Simulation summary

## Ba2YGaS5 (P-1), free holes
r2SCAN with spin–orbit coupling results
Seebeck coefficient at 600 K (doping 1e+18 per cm³): 627 μV/K
Seebeck coefficient at 600 K (doping 1e+19 per cm³): 430 μV/K
Seebeck coefficient at 600 K (doping 1e+20 per cm³): 240 μV/K
Seebeck coefficient at 600 K (doping 1e+21 per cm³): 93 μV/K

## Cu2CdSnTe3Se (Cm), conduction-band electrons
HSE06 with spin–orbit coupling results
Seebeck coefficient at 600 K (doping 1e+18 per cm³): -407 μV/K
Seebeck coefficient at 600 K (doping 1e+19 per cm³): -228 μV/K
Seebeck coefficient at 600 K (doping 1e+20 per cm³): -92 μV/K

## IrGa2 (Cmcm), free holes
HSE06 with spin–orbit coupling results
Seebeck coefficient at 600 K (doping 1e+18 per cm³): 3 μV/K
Seebeck coefficient at 600 K (doping 1e+19 per cm³): 3 μV/K
Seebeck coefficient at 600 K (doping 1e+20 per cm³): 3 μV/K
Seebeck coefficient at 600 K (doping 1e+21 per cm³): 2 μV/K

## CuAlS2 (P-4m2), conduction-band electrons
r2SCAN with spin–orbit coupling results
Seebeck coefficient at 600 K (doping 1e+18 per cm³): -463 μV/K
Seebeck coefficient at 600 K (doping 1e+19 per cm³): -277 μV/K
Seebeck coefficient at 600 K (doping 1e+20 per cm³): -149 μV/K
Seebeck coefficient at 600 K (doping 1e+21 per cm³): -79 μV/K